With r2SCAN+rVV10//rev-vdW-DF2, we obtain for CHC adlayer on the Mo(321) surface (surface cell area 1.11 nm²) (remark: a forced packing, past saturation) an average formation energy per adsorbate at a coverage of 11.7 nm⁻², relative to gas-phase CH4 and H2 of 2.82 eV.
With RPBE//rev-vdW-DF2, we obtain for an adlayer of NH2 on the Si-terminated (111) surface of C54 TiSi2 (surface cell area 1.36 nm²) (remark: not checked against measurements; the surface itself rearranges) an average formation energy per adsorbate at a coverage of 2.9 nm⁻², relative to gas-phase NH3 and H2 of -0.30 eV, an average formation energy per adsorbate at a coverage of 5.9 nm⁻², relative to gas-phase NH3 and H2 of -0.27 eV and an average formation energy per adsorbate at a coverage of 10.3 nm⁻², relative to gas-phase NH3 and H2 of -0.04 eV.
Calculations on NH2 adsorbed on N/Ti-terminated TiN(100) (surface cell area 1.07 nm²) with optB88-vdW//rev-vdW-DF2 (remark: not checked against measurements; the surface itself rearranges; at best metastable in rev-vdW-DF2; a forced packing, past saturation) yield an average formation energy per adsorbate at a coverage of 13.0 nm⁻², relative to gas-phase NH3 and H2 of 0.06 eV.
With rev-vdW-DF2, we obtain for an adlayer of Cp on Si-terminated tetragonal MoSi2(112) (surface cell area 1.24 nm²) (remark: not checked against measurements) an average formation energy per adsorbate at a coverage of 0.8 nm⁻², relative to gas-phase CH4 and H2 of 4.96 eV, an average formation energy per adsorbate at a coverage of 1.6 nm⁻², relative to gas-phase CH4 and H2 of 5.06 eV, an average formation energy per adsorbate at a coverage of 2.4 nm⁻², relative to gas-phase CH4 and H2 of 5.11 eV, an average formation energy per adsorbate at a coverage of 3.2 nm⁻², relative to gas-phase CH4 and H2 of 5.11 eV, an average formation energy per adsorbate at a coverage of 4.0 nm⁻², relative to gas-phase CH4 and H2 of 5.24 eV and an average formation energy per adsorbate at a coverage of 4.8 nm⁻², relative to gas-phase CH4 and H2 of 5.49 eV.